Calculated properties

According to r²SCAN molecular dynamics, the recoil ejection of WCl from the surface of tungsten (110) (clean starting surface, added chlorine coverage 7.1 nm⁻²) (outward-normal kick to the whole WCl group incl. shared ligands, 10 W-W, 1 W-Cl and 2 Cl-W bonds to the surface, W 1.93 Å below the highest atom, 0.85 nm² cell, 0 K, single trajectory at 12.68 eV recoil) has a rise of the WCl (at 16.15 fs) of 0.530 Å, a rise of the WCl (at 33.79 fs) of 1.05 Å, a rise of the WCl (at 53.72 fs) of 1.56 Å, a rise of the WCl (at 76.16 fs) of 2.06 Å, a rise of the WCl (at 101.92 fs) of 2.54 Å and a rise of the WCl (at 136.14 fs) of 3.05 Å.